| Compound | Space group | System | Functional | Remark | Result |
|---|---|---|---|---|---|
| wolframite-type scandium orthotantalate | - | - | LDA | - | shortest distance between two atoms 1.889 Å |
| SrAg₄SbBi | R3m | - | LDA | - | density of states within about 0.4 eV of the Fermi level 0.174 states/eV per atom |
| elemental chromium | - | slab model of the (111) surface, roughly 7 Å in thickness, outermost Cr sites occupied by Mn | PBEsol | doubtful | density of states within about 0.2 eV of the Fermi level 0.895 states/eV per atom; spin polarisation near the Fermi level 9.45 %; largest spin moment on one atom 2.843 μB |
| ordered Zr₀.₅Hf₀.₅O₂ | Pmmn | - | HSE06@PBE | - | theoretical smallest direct gap 6.281 eV |
| MoWTa (010) | Fmm2 | t_film = 4.6 Å | PET-OMat-S (machine-learned potential) | - | surface energy 2.68 J/m² |
| B1 cadmium monoxide | - | neutral vacant oxygen site (VO), 32-site supercell, μ_O at the O-rich limit | PBEsol+D3 | - | formation energy 3.08 eV |
| CoPtO₂ delafossite (11-20) | - | t_film = 7.0 Å | PBEsol | - | work function 4.62 eV |
| Al₄PSbAs₂ | I-4 | neutral vacant arsenic site (VAs) (site 1 of 2), 32-atom supercell | PBEsol | doubtful | net spin moment of the cell 0.331 μB; largest spin moment on one atom 0.026 μB |